{"compound": "amorphous HfO2 surface bearing 6.7 OH groups per nm²", "system": "reaction O-H* + HfI4 → O-HfI3* + HI at a full inhibitor layer of (dimethylamino)trimethylsilane (bound by SiMe3(NMe2) + H* → SiC3H9* + C2H7N; 2.5 per nm²), 10 Pa gas pressure, 1.19 nm² cell", "method": "transition-state theory on optB88-vdW//r²SCAN+rVV10", "remark": "not checked against measurements; one patch of a glass that a learned potential made; with estimated vibrations", "log10(r_net / s⁻¹) per site at 150 °C, competing reactions neglected": -7.1, "log10(r_net / s⁻¹) per site at 250 °C, competing reactions neglected": -6.1, "log10(r_net / s⁻¹) per site at 350 °C, competing reactions neglected": -5.4}